Simulation summary

Crystal & Case & Method & Remark & 2D density of Al(film)···Si(electrode) close contacts [per nm²] & Length of the shortest contact between aluminum in the film and silicon in the electrode [Å] & Average Al(film)–Si(electrode) bond length [Å] & 2D density of N(film)···Mo(electrode) close contacts [per nm²] & Length of the shortest contact between nitrogen in the film and molybdenum in the electrode [Å] & Average N(film)–Mo(electrode) bond length [Å] \\
\hline
MoSi$_2$(110)/wz-Al$_{0.86}$B$_{0.14}$N(0001)/MoSi$_2$(110) stack in short circuit & 8 cation planes thick, ordered alloy with zigzag chains of the rarer cation, tetragonal MoSi2 strained to fit the film, abrupt single-domain model, at the interface that the polarization points toward & r2SCAN+rVV10 & not checked against measurements; an electrode reconstructed & 9.0 & 2.52 & 2.64 & 1.8 & 2.52 & 2.52 \\